Task: estimate the r2SCAN+rVV10 result for a free-standing (100) film of 6 cation layers cut from polar orthorhombic (Pca21) HfO2 (polar axis c, with 1 × (3 O replaced by 2 N) on each face per 25 Å² cell) (remark: not checked against measurements).
Answer: effective coordination number in cation layer 1 (counted from the surface, mean of both faces) 4.9, effective coordination number in cation layer 2 (counted from the surface, mean of both faces) 5.8 and effective coordination number in cation layer 3 (counted from the surface, mean of both faces) 6.9